{"compound": "Mg1 O2 Sn1", "space_group": "P4mm", "system": "at 2 GPa", "method": "SevenNet-0+D3(BJ) (machine-learned potential)", "cell volume per atom [Å³/atom]": 14.8}
{"compound": "Br1 Cl3 Mg2", "space_group": "P-6m2", "method": "DFT (PBE)", "remark": "doubtful", "harmonic mean of the directional hole effective masses [m0]": 3.277}